CaFe$_2$Sb$_2$(PO$_4$)$_6$ (space group R-3) by r²SCAN+U => electron density of states mass 18 m_e, effective density of conduction states at 300 K 1.9e+21 per cm³, distance to the next conduction band of its spin 0.00 eV, hole mass 37 m_e, hole density of states mass 23 m_e, effective density of valence states at 300 K 2.7e+21 per cm³